DFT results

Task: estimate the r²SCAN+rVV10 result for CuIr3Pt4 (space group P4/mmm, tetragonal) (lattice parameters set to Co3Pt4Cu values).
Answer: density of states within about 0.2 eV of the Fermi energy 1.142 states/eV per atom

Q: What does BLYP give for CoRhTaZn (space group F-43m, cubic)?
A: The density of states within about 0.2 eV of the Fermi energy is 0.877 states/eV per atom, the mean Fermi velocity ⟨vF⟩ is 2.533 10⁵ m/s, the spin polarization ratio near the Fermi energy is 6.03 % and the largest on-site spin moment is 0.130 μB.

Q: What does hybrid DFT (HSE06) give for MgScIr4 (space group F-43m) (+1% uniaxial strain along [111], other dimensions held)?
A: The density of states within about 0.2 eV of the Fermi energy is 0.639 states/eV per atom, the energy relative to the unstrained structure is 1.954 meV atom⁻¹ and the σ (uniaxial, tension positive) is 3.740 GPa.

Task: estimate the HISS result for AgSn4 (space group Ccce, orthorhombic) (remark: doubtful).
Answer: density of states within about 0.2 eV of the Fermi energy 0.384 states/eV per atom

Q: What does DFT (r2SCAN) give for AuSn4 (space group I41/a)?
A: The density of states within about 0.2 eV of the Fermi energy is 0.478 states/eV per atom.

Task: estimate the DFT (PBEsol) result for Co4AgPd (space group P4/mmm).
Answer: density of states within about 0.2 eV of the Fermi energy 0.860 states/eV per atom, spin polarization ratio near the Fermi energy -61.13 % and largest on-site spin moment 1.708 μB

Task: estimate the DFT (LDA) result for Al3Pt (space group P63/mmc, hexagonal) (remark: doubtful).
Answer: density of states within about 0.2 eV of the Fermi energy 0.493 states/eV per atom

Q: What does MS-PBEl give for Ag4Sn (space group C2/m, monoclinic) (remark: doubtful)?
A: The density of states within about 0.2 eV of the Fermi energy is 0.249 states/eV per atom.

Task: estimate the DFT (r2SCAN) result for Co5Ti (space group F-43m, cubic) (biaxial ε∥ = +2.25%, (001) plane) (remark: doubtful).
Answer: density of states within about 0.2 eV of the Fermi energy 1.049 states/eV per atom, spin polarization ratio near the Fermi energy -54.67 %, largest on-site spin moment 1.935 μB, orbital magnetic moment of the most magnetic element 0.072 μB, energy relative to the unstrained structure 7.906 meV atom⁻¹ and half-trace of the in-plane stress tensor (compression negative) 4.442 GPa

Task: estimate the r²SCAN+SOC result for OZn (space group Pm-3m, cubic).
Answer: density of states within about 0.2 eV of the Fermi energy 0.141 states/eV per atom

Q: What does DFT (LDA) give for CrPt4Ni3 (space group I4/mmm) (-1.2% uniaxial strain along [001])?
A: The density of states within about 0.2 eV of the Fermi energy is 1.534 states/eV per atom, the spin polarization ratio near the Fermi energy is 8.33 %, the largest on-site spin moment is 1.816 μB, the E_MAE (easy axis > 0) is -0.059 meV atom⁻¹, the MAE density (easy axis if positive) is -0.747 MJ/m³ and the orbital magnetic moment of the most magnetic element is 0.071 μB.

Q: What does DFT (LDA) give for FeSe (space group P63/mmc) (remark: not the ground state)?
A: The density of states within about 0.2 eV of the Fermi energy is 1.222 states/eV per atom, the mean Fermi velocity ⟨vF⟩ is 3.091 10⁵ m/s, the spin polarization ratio near the Fermi energy is -46.95 % and the largest on-site spin moment is 2.200 μB.

Task: estimate the mTASK result for Mn4GaC2As (space group P-6m2).
Answer: density of states within about 0.2 eV of the Fermi energy 0.337 states/eV per atom, spin polarization ratio near the Fermi energy 8.36 % and largest on-site spin moment 3.240 μB

Q: What does DFT (r2SCAN) give for Ge2Pb3Sn (space group I-4m2, tetragonal)?
A: The density of states within about 0.2 eV of the Fermi energy is 0.223 states/eV per atom, the Hill shear modulus is 16.40 GPa, the Young's modulus (Voigt–Reuss–Hill average) is 43.33 GPa, the C11 is 62.94 GPa, the C12 is 26.11 GPa and the C13 is 32.59 GPa.

Q: What does DFT (r2SCAN) give for AuGa6La (space group P4/mmm, tetragonal) (+3% (001) biaxial strain, out-of-plane dimension fixed)?
A: The density of states within about 0.2 eV of the Fermi energy is 0.271 states/eV per atom and the half-trace of the in-plane stress tensor (compression negative) is 4.692 GPa.

Task: estimate the DFT (PBEsol) result for VZrCN (space group P4mm).
Answer: density of states within about 0.2 eV of the Fermi energy 0.519 states/eV per atom